According to r²SCAN+rVV10, C11H6ClN4O3Re [P-1] has a hole mass mh at 4° off the b-axis of 45 m0.

According to r²SCAN+U shifted to the HSE06 gap, Y2NiTiO6 [P2_1/c] has a principal refractive index at 589 nm (axis inclined 17° to c) of 2.15, an index of refraction at 18° to the a-axis for a wavelength of 589 nm of 2.19 and an index of refraction along b at a wavelength of 589 nm of 2.20.

At the hybrid DFT (HSE06) level, Ta2RhIrSn2 [Pm] shows a computed energy band gap of 1.58 eV.

According to DFT (r2SCAN), Hf2ZrPt [P4/mmm] (remark: metallic, and in good metals electrons carry most of the heat) has a bulk/shear modulus ratio of 2.23, a longitudinal wave velocity of 3.99 km/s, a shear sound velocity of 2.12 km/s, an average sound speed v_avg of 2.36 km/s, a T_Debye of 259 K and a minimum lattice thermal conductivity κ_min of 0.62 W m-1 K-1.

At the DFT (r2SCAN) level, ScZr4In [Cmmm] shows a net spin moment of 0.14 μ_B/atom.

According to DFT (r2SCAN), Ag2SbTeSe4 [C2/c] has a N(EF) with SOC of 0.36 per eV per atom.

At the r²SCAN shifted to the HSE06 gap level, monostrontium ruthenate [P6_3mc] shows a lowest photon energy with direct absorption coefficient α_dir ≥ 10 μm⁻¹ of 1.94 eV and an ideal solar cell efficiency for a 0.5 μm thick absorber with direct absorption only of 16.9 %.

According to r²SCAN+rVV10, KAuNpTe3 [Cmcm] has an electron effective mass along a of 2.1 m0, an electron effective mass along c of 4.2 m0 and an electron effective mass along the b axis of 9.6 m0.

According to DFT (r2SCAN), Mg4Co7Sb6 [Im-3m] has a bare Drude plasma energy of 1.65 eV, an energy of the lowest plasmon mode of 17.37 eV, a solar absorptance at zero transmittance of 47 %, a light transmittance τv of a 10 nm layer of 24 % and a mean imaginary dielectric constant ε₂ due to interband transitions at wavelengths of 800 to 2500 nm of 30.

At the r²SCAN+rVV10 shifted to the HSE06 gap level, C2H4BrN3 [P2_1/c] shows an index of refraction at 45° to the a-axis for a wavelength of 589 nm of 1.62, an index of refraction along b at a wavelength of 589 nm of 1.73 and a principal refractive index at 589 nm (axis inclined 30° to c) of 1.84.

According to DFT (r2SCAN), Cr3PdPt12 [P4/mmm] has an average partial charge on chromium by Bader partitioning of 1.20 e, an average partial charge on palladium by Bader partitioning of 0.16 e and an average partial charge on platinum by Bader partitioning of -0.31 e.

According to DFT (r2SCAN), La6CoIrIn2 [I4/mmm] has an optical dielectric constant (real part, 633 nm) of -1.5 and an optical dielectric constant (imaginary part, 633 nm) of 18.